Computed values

| compound | symmetry | system | method | remark | result |
|---|---|---|---|---|---|
| HZO | Pc, #7 | magnesium–scandium defect pair (Mg$_\text{Hf}$–Sc$_\text{Hf}$), polar orthorhombic phase, Hf and Zr in alternate (001) planes, charge -1 | r2SCAN | - | Bader partial charge q on one zirconium atom lying 4.7 Å from the defect center 2.66 e |
| hydroxylated monoclinic ZrO$_2$ ($\bar{1}$11) facet with 4.5 μ-OH groups per nm² | - | surface Zr atom (bonded to 6 O; 1.3 Å below the adsorbate-free surface's top heavy atom) beside intact adsorbed GaMe3, coverage 0.75 per nm² | r²SCAN on r²SCAN+rVV10 geometries | a bond of the surface opens | Q$_{Bader}$ of Zr (ground state) 2.65 e |